DFT results

Q: What does DFT (r2SCAN) give for SrMg₃Ga in No. 11?
A: The ΔHf is -0.21 eV per atom.

Q: What does DFT (r2SCAN) give for the (30-1) surface of Ba2CaGe2N2 in P21/m?
A: The surface energy γ is 0.67 J/m2.

Q: What does DFT (r2SCAN) give for TcRu2 in Cmcm?
A: The ΔHf is -0.07 eV per atom.

Task: estimate the Boltzmann equation in r2SCAN result for CaPo in No. 225.
Answer: fractional contribution of intermode tunnelling to κph at T = 300 K from the phonon Boltzmann equation in r2SCAN 0.65 %, max-to-min anisotropy ratio of the phonon thermal conductivity at 300 K from r²SCAN BTE calculations 1.00, lowest principal lattice thermal conductivity at 300 K from the phonon Boltzmann equation with r2SCAN force constants 8.05 W m⁻¹ K⁻¹, mean fractional phonon linewidth at T = 300 K from r²SCAN Boltzmann transport calculations 2.23 % and orientation-averaged phonon thermal conductivity at 300 K from r²SCAN Boltzmann transport calculations 8.05 W m⁻¹ K⁻¹